Calculations on CaPdSn (Pnma) with r2SCAN yield a Drude plasma frequency of 3.86 eV, a square root of the mean-square Fermi velocity of 5.99 ×10⁵ m/s, an electrical resistivity times electron MFP of 21.0 ×10⁻¹⁶ Ω m², a minimum plasma energy ħω_p of 3.24 eV, a highest plasma frequency ωp in any direction of 4.16 eV and a ρλ along the most favorable axis of 17.6 ×10⁻¹⁶ Ω m².
With r2SCAN, we obtain for LaPtAu (Imm2) a Drude plasma frequency of 3.66 eV, a square root of the mean-square Fermi velocity of 4.74 ×10⁵ m/s, an electrical resistivity times electron MFP of 19.0 ×10⁻¹⁶ Ω m², a minimum plasma energy ħω_p of 3.36 eV, a highest plasma frequency ωp in any direction of 3.95 eV and a ρλ along the most favorable axis of 15.9 ×10⁻¹⁶ Ω m².